MgV2O4 (Cmcm) by PBE => formation enthalpy -2.34 eV per atom
CaMg4Mn (P-6m2) by PBE => formation enthalpy 0.20 eV per atom
Sc2AlBi3 (P-6m2) by BLYP (remark: doubtful: it includes the strain energy of another functional's geometry) => formation enthalpy -0.33 eV per atom
NaLi2CuMoSe4 (P-42m) by PBE (remark: not the ground state) => formation enthalpy -0.65 eV per atom
HfTi3NbN5 (I4mm) by rev-vdW-DF2 (remark: doubtful: it includes the strain energy of another functional's geometry) => formation enthalpy -1.79 eV per atom
TiP (P6_3/mmc) by PBEsol => formation enthalpy -1.29 eV per atom [lab value: formation enthalpy = -283 kJ/mol (hexagonal, 298 K)]
Al4PAs3 (Pc) by PBE => formation enthalpy -0.52 eV per atom
In5AlP6 (P3m1) by PBE+D3(BJ) (remark: doubtful: it includes the strain energy of another functional's geometry) => formation enthalpy -0.25 eV per atom
Ca2LaRuO6 (R-3) by PBEsol (remark: not the ground state) => formation enthalpy -2.43 eV per atom
Ta3NbN4 (P3m1) by r2SCAN => formation enthalpy -0.94 eV per atom
In5NP3As (Imm2) by PET-OMat-S (machine-learned potential) => formation enthalpy -0.10 eV per atom
Li2Ca2AsSb (P4mm) by PBE => formation enthalpy -0.71 eV per atom
TaNbP2 (Imm2), Imm2 ordering, 17% unlike pairs by r2SCAN+rVV10 (remark: doubtful: it includes the strain energy of another functional's geometry) => formation enthalpy -1.06 eV per atom
BeHgZn6S8 (P3m1) by PET-MAD-S 1.6 (machine-learned potential) => formation enthalpy -0.91 eV per atom
GaAlAs2 (F-43m) by AM05 (remark: doubtful: it includes the strain energy of another functional's geometry) => formation enthalpy -0.38 eV per atom
Fe2TaNbO8 (Imm2) by PBEsol (remark: not the ground state) => formation enthalpy -2.12 eV per atom
Eu6CdIn (P-6m2) by r2SCAN (remark: doubtful: it includes the strain energy of another functional's geometry) => formation enthalpy -0.26 eV per atom
Ge4SSeTe2 (P2/m) by PET-OMat-S (machine-learned potential) => formation enthalpy -0.12 eV per atom
Ge3Si5 (Cmm2) by PET-OMat-S (machine-learned potential) => formation enthalpy 0.02 eV per atom
Pb2TiTaO6 (I4/m) by PBE (remark: doubtful) => formation enthalpy -2.25 eV per atom
Ge2S3Te (R-3m) by PBEsol => formation enthalpy -0.14 eV per atom
Fe3Ir4In (Pmmm) by LDA (remark: doubtful: it includes the strain energy of another functional's geometry) => formation enthalpy 0.19 eV per atom
Zn2InPO2 (I4/mmm) by PBEsol => formation enthalpy -0.75 eV per atom
InGaSe2 (P-6m2) by revPBE+D3(BJ) => formation enthalpy -0.51 eV per atom